Calculated properties

With HSE06, we obtain for a (110)-oriented V2MoPd surface [P4/mmm] (8.7 Å film) a density of states within about 0.2 eV of the Fermi level of 0.531 states/eV per atom.
Calculations on a thin (010)-oriented layer of Pd8AgZn2 (about 10 Å thick (on the ordered crystal's own axes)) with r2SCAN yield a density of states within about 0.2 eV of the Fermi level of 0.933 states/eV per atom.